{"formula": "orthorhombic TiRuSi", "sg": "Pnma", "case": "(001) surface, 14.5 Å thick film", "xc": "PBE", "surface energy per unit area [J m-2]": 2.41}